DFT results

We ran r²SCAN on Sc4GeSe3 (P2/c) and found that its density is 4.902 g/cm^3, its mean distance to the closest neighbouring atom is 2.686 Å, its unit-cell parameter a is 6.740 Å, its lattice constant b is 7.773 Å, its c-axis length is 6.712 Å and its conventional unit-cell parameter β is 109.5 °.